r²SCAN run on Hf₃N₂ in R3m, #160 finished: calculated band gap E_g = 0.00 eV
HSE run on MgNi₂(SeO₃)₂Cl₂ in C2/m, #12 finished: calculated band gap E_g = 4.61 eV